Calculated properties

Formula; Symmetry; Functional; Remark; K_0 [GPa]
NaLiNb2Se4; P-3m1, no. 164; r2SCAN; -; 71
Au2CdSiS3Se; Cm, no. 8; PET-OMat-S (machine-learned potential); doubtful: it relaxed to a cell whose proportions differ from the given one's by over 8%; 14
NbCr5; Cmmm, no. 65; PET-OMat-S (machine-learned potential); -; 206
Sc4Pd3Zn; P4/mmm, no. 123; MACE-MPA-0 (machine-learned potential); -; 88